compound, space group, system, functional, result
Hf3ZrO8, P1, "interstitial H, in the growth that favours it most", r2SCAN with HSE06 band edges, formation energy (EF = Eg/2) 1.11 eV
TlPdH₂F₈, "P-1, No. 2", -, DFT-HSE06, calculated monolayer band gap 3.07 eV
CaAl2Te4, P4/nbm, interstitial Te, DFT-HSE06, double donor level (2+/+) above Ev 1.16 eV; double donor level (2+/+) below Ec 0.82 eV; donor level (+/0) above Ev 1.16 eV; donor level (+/0) below Ec 0.82 eV; acceptor level (0/-) above Ev 1.83 eV; acceptor level (0/-) below Ec 0.15 eV
K2Ni(H2P2O7)2·2H2O, P-1, "(001) surface, ending in O over H, O and HO, from the bulk band edges", r2SCAN+U, VBM depth below vacuum 7.54 eV